CuAl2-type FeSn2 | DFT (r2SCAN) | net spin moment 0.00 μB per atom
perovskite CeScO3 | r2SCAN+U | net spin moment 0.00 μB per atom
SrCo4O8 in C2/m | r2SCAN+U | net spin moment 0.00 μB per atom
UO2Br in Cmcm | r2SCAN+rVV10 | net spin moment 0.00 μB per atom
NiPtF6 in R-3 | r2SCAN+U | net spin moment 0.25 μB per atom; vs lab value: saturation moment per atom = 0.136 μB (LiSbF6 type, 4.2 K, magnetization vs 1/H)
MnBr2 in P-3m1 | r2SCAN+U+rVV10 | net spin moment 0.00 μB per atom
Cu3(TeO3)2Br2 in C2/m | r2SCAN+rVV10 | net spin moment 0.00 μB per atom
AgCuPtO4 in C2/m | DFT (r2SCAN) | net spin moment 0.00 μB per atom
Cu2NiMn3O8 in R-3m | r2SCAN+U | net spin moment 0.50 μB per atom; vs lab value: CuNi0.5Mn1.5O4 (alloy, spinel): saturation moment per atom = 0.45 μB (4.2 K)
MgNi2F6 in P-31m | r2SCAN+U | net spin moment 0.00 μB per atom
V3Te2 in I4/mmm | r2SCAN+rVV10 | net spin moment 0.17 μB per atom
Ca2VWO6 in P21/c | r2SCAN+U | net spin moment 0.00 μB per atom
Eu2PBr in R-3m | r2SCAN+rVV10 | net spin moment 3.50 μB per atom
Mn3TeO8 in P1 | r2SCAN+U | net spin moment 0.00 μB per atom
NaV(SO4)2 in C2/m | r2SCAN+U | net spin moment 0.00 μB per atom
L12 FePd3 in Pm-3m | DFT (r2SCAN) | net spin moment 1.11 μB per atom; vs lab value: saturation moment per atom = 0.975 μB (Cu3Au type (L1_2))